DFT results

Calculations on a two-dimensional crystal of rhombohedral BN (3 layers thick) with HSE06@PBE (remark: doubtful) yield an E<sub>vac</sub> − E<sub>VBM</sub> of 6.42 eV.
With LDA, we obtain for a two-dimensional crystal of monoclinic Hf1 S4 Sn1 [C2/m] (2 layers thick) an E<sub>vac</sub> − E<sub>VBM</sub> of 6.69 eV.
Calculations on the orthorhombic Ge1 Sn1 (010) surface [Imm2] (H-terminated 7.2 Å slab) with LDA yield an E<sub>vac</sub> − E<sub>VBM</sub> of 4.30 eV.
Measurements on Nb2O5 (phase not stated) find an ionisation energy of 7.79 eV. With BLYP, we obtain for the (010) surface of Nb2O5 [Pmmn] (12.9 Å film) an E<sub>vac</sub> − E<sub>VBM</sub> of 5.64 eV.
With PBE, we obtain for the orthorhombic Pb5 S1 Se4 (100) surface [Immm] (thickness t = 8.7 Å) an E<sub>vac</sub> − E<sub>VBM</sub> of 4.77 eV.
Calculations on the alpha-Al<sub>2</sub>O<sub>3</sub> (0001) surface (thickness t = 8.7 Å) with PBEsol yield an E<sub>vac</sub> − E<sub>VBM</sub> of 6.67 eV.
With HSE06@PBE, we obtain for the monoclinic Al4 Ge1 O8 (001) surface [C2/m] (thickness t = 22.7 Å) an E<sub>vac</sub> − E<sub>VBM</sub> of 7.89 eV.
With r²SCAN, we obtain for the (11-20) surface of HgZnSeTe [R3m] (8.6 Å film) an E<sub>vac</sub> − E<sub>VBM</sub> of 5.51 eV.
With PBEsol, we obtain for the (0001) surface of β-Si3N4 [P63/m] (7.3 Å film) an E<sub>vac</sub> − E<sub>VBM</sub> of 5.82 eV.
With PBEsol, we obtain for the (11-20) surface of MgHgSe2 [R3m] (6.4 Å film) an E<sub>vac</sub> − E<sub>VBM</sub> of 5.63 eV.
With PW91, we obtain for the orthorhombic O4 Si1 Sn1 (010) surface [Cmmm] (thickness t = 12.8 Å) an E<sub>vac</sub> − E<sub>VBM</sub> of 7.25 eV.
Calculations on a two-dimensional crystal of Pt1 S2 Se4 Sn2 Te2 Zr1 with PBE (remark: doubtful) yield an E<sub>vac</sub> − E<sub>VBM</sub> of 5.12 eV.